DFT results

| Formula | Space group | Method | Static dielectric constant |
|---|---|---|---|
| GeSiN2O | Cc, No. 9 | GGA-PBEsol | 6.8 |